| Formula | Space group | System | Functional | Remark | Result | observed |
|---|---|---|---|---|---|---|
| orthorhombic ScOF (scandium oxyfluoride) | Pnma, No. 62 | S on the O site (S_{O}), on 1 of 16 sublattice sites | TM | doubtful: it includes the strain energy of another functional's geometry | substitution energy 4.63 eV | - |
| orthorhombic Ta₃B₄ | Immm, No. 71 | Hf on the Ta site (Hf_{Ta}) (7-fold site), on 1 of 15 sublattice sites | MGGAC | - | density of states within about 0.4 eV of the Fermi level 0.248 states/eV per atom | - |
| tetragonal CaMnSb₂ | P4/nmm, No. 129 | (101) surface, 4.0 Å slab | MACE-MPA-0 (machine-learned potential) | not the ground state | surface energy 0.57 J/m² | - |
| tetragonal HfZrAg | P4/nmm, No. 129 | (100) surface, 4.6 Å slab | HSE12 | - | work function 3.32 eV | - |
| cubic LuF₃ (lutetium trifluoride) | Pm3̄m, No. 221 | neutral Lu interstitial (Luᵢ), simulation box of 32 atoms | PBEsol | - | net spin moment of the cell 1 μB | - |
| tetragonal V₅Se₄ | I4/m, No. 87 | Si on the vanadium site (Si_{V}) (12-fold site), on 1 of 15 sublattice sites | MS1 | doubtful: it includes the strain energy of another functional's geometry | substitution energy 1.40 eV | - |
| monoclinic Cu₂HgGeSSe₃ | Cm, No. 8 | - | PBEsol | - | bulk modulus 69 GPa | - |
| rhombohedral KNbO₃ (potassium niobium oxide) | R3̄, No. 148 | - | r2SCAN | - | lattice constant a 5.459 Å; lattice constant c 17.69 Å; density 3.930 g/cm³; mean distance to the nearest neighbour 2.057 Å; shortest distance between two atoms 1.908 Å | KNbO3 (distorted perovskite, Amm2): density 4.62 g/cm³ |
| trigonal Mg₃ZnAl₃Ge₂ | P31m, No. 157 | neutral Al monovacancy (V_{Al}), simulation box of 27 atoms | r2SCAN | - | density of states within about 0.4 eV of the Fermi level 0.248 states/eV per atom | - |
| monoclinic ordered LuTa₀.₅Nb₀.₅O₄ | P2, No. 3 | neutral O monovacancy (V_{O}) (site 4 of 4), 24 atoms per supercell, pure elements as reference | PBEsol | - | defect formation energy 6.32 eV | - |
| orthorhombic Mg₅Sc₆Al | Cmmm, No. 65 | - | MS-PBEl | - | density of states within about 0.4 eV of the Fermi level 0.879 states/eV per atom | - |
| Co5Ni2 | C2/m | (001) surface, 5.4 Å film | r2SCAN | - | surface energy 2.63 J/m² | - |
| TlSe-type InGaTe2 | I4/mcm | Co substituting for Ga, 1 in 8 | r2SCAN | - | lattice constant a 8.404 Å; lattice constant c 6.831 Å; mean distance from the doped site to its 4 nearest neighbours 2.620 Å; change in volume per atom -2.602 % | - |
| Ti₂ZnN | - | (10-10) film, with a thickness of about 13 Å | optPBE-vdW | - | work function 4.10 eV | - |
| monoclinic ordered Cd₀.₅Hg₀.₅S₀.₇₅Te₀.₂₅ | Pm, No. 6 | Ga on the Hg site (Ga_{Hg}) (next to 3 S and 1 Te), on 1 of 8 sublattice sites | HSE06 | doubtful: it includes the strain energy of another functional's geometry | substitution energy -0.04 eV | - |
| trigonal Na₃Bi (sodium bismuthide) | P3̄c1, No. 165 | Si on the Bi site (Si_{Bi}), on 1 of 6 sublattice sites | r2SCAN | - | substitution energy 2.68 eV | - |